gas-phase reaction HfCp(NMe2)3 + HF → HfCpF(NMe2)2 + HNMe2 by PBE0-D3(BJ) (remark: not checked against measurements) -> ΔrH(298 K) -112.5 kJ/mol, reaction entropy at 298 K and 1 bar 32 J/(mol K)
a free-standing (001) film of 4 cation layers cut from polar orthorhombic (Pca21) ZrO2, polar axis c, with 1 × (OH⁻ added on the positive face and H⁺ added on the negative face) per 27 Å² cell by r2SCAN+rVV10 (remark: not checked against measurements) -> avg. O bond length (O CN = 2, positive polar face) 2.00 Å, average Bader charge of O_2c on the P+ surface -1.29 e, avg. O bond length (O CN = 4, positive polar face) 2.22 Å, average Bader charge of O_4c on the P+ surface -1.37 e, average cation–OH bond length for 2-fold coordinated OH on the positive polar surface 2.25 Å, mean q_Bader of OH bound to 2 cations (P+ surface) -0.71 e
Al self-diffusion along the coherent interface of Al(111) with Ti-terminated TiN(111), commensurate 1:1 interface supercell, rotated 0°, TiN strained -5.6%/-5.6% by DFT-PBEsol (remark: the same calculation in r2SCAN missed its lab check; an idealized interface) -> Q = E_f + E_m along [-101] (E_f = 0 if no defect must form) 1.39 eV, Q = E_f + E_m along [1-21] (E_f = 0 if no defect must form) 1.39 eV
isolated system of one neutral sulfur atom and one neutral barium atom, unrestricted formalism, lowest electronic state obtained by scalar-relativistic r2SCAN -> net unpaired electron count at an internuclear distance of 0.7 Å 2, net unpaired electron count at an internuclear distance of 0.8 Å 2, net unpaired electron count at an internuclear distance of 0.9 Å 2, net unpaired electron count at an internuclear distance of 1 Å 2, net unpaired electron count at an internuclear distance of 1.1 Å 2, net unpaired electron count at an internuclear distance of 1.2 Å 2
amorphous mixed oxide of indium, gallium and zinc in the atomic proportions 1:3:2, O atom (bonded to 2 Ga and 1 Zn; 3.10 Å from the defect) at an O vacancy (charge +2; the missing O was bonded to 3 Ga; nearest metals Ga at 1.9 Å, Ga at 1.9 Å, Ga at 2.4 Å, Zn at 2.7 Å and Zn at 3.1 Å) by HSE06 on r2SCAN geometries (remark: such values missed their lab check; a learned potential made the glass) -> nuclear quadrupole coupling constant C_Q of ¹⁷O 5.08 MHz
InGaZnO4 quenched into the amorphous state at 270 K ps⁻¹, O atom (bonded to 1 In, 1 Ga and 1 Zn; 3.07 Å from the defect) at interstitial H (charge -1; as H on metal; nearest metals Zn at 1.6 Å, Zn at 1.8 Å, In at 2.7 Å, Zn at 3.2 Å and Zn at 3.6 Å) by DFT-r2SCAN (remark: such values missed their lab check; a learned potential made the glass; the structure isn't a minimum in HSE06; usually not the lowest form at this charge) -> nuclear quadrupole coupling constant C_Q of ¹⁷O 4.31 MHz, quadrupolar asymmetry 0.80
α-Al2O3 (space group R-3c), C_i, dopant-favourable growth limit, μ_C − μ_C(elemental) = 0 eV by r2SCAN with HSE06 band edges (remark: a lower state may be missing; an unsure finite-size correction; not checked against measurements) -> defect formation energy of the +4 charge state for E_F at the valence band edge -6.43 eV, defect formation energy of the +3 charge state for E_F at the valence band edge -2.19 eV
amorphous SiO2 with 4.1 OH/nm², reaction O-H* + O-SiHCl2* → (O)2SiHCl* + HCl (later ligand exchange; following O-H* + SiHCl3 → O-SiHCl2* + HCl; the grafted Si is bonded to one O of the surface), 1.45 nm² simulation cell by transition-state theory on r2SCAN+rVV10 (remark: this method missed its lab check on barriers; one patch of a glass that a learned potential made) -> log10(k/s⁻¹) at 100 °C -2.6, log10(k/s⁻¹) at 200 °C 0.4, log10(k/s⁻¹) at 300 °C 2.3, log10(k/s⁻¹) at 400 °C 3.7